{"formula": "interstitial hydrogen near the interface between amorphous HfO2 and the underlying amorphous InGa3Zn2O8", "case": "0.9 Å into the amorphous InGa3Zn2O8 from interface 2, bonded to 1 O at charge +1, bonded to 1 Hf + 2 Zn at charge -1", "xc": "TASK", "remark": "one site in one model; shallow levels aren't counted", "thermodynamically stable charge state for all Fermi levels in the gap of amorphous InGa3Zn2O8 [e]": 1}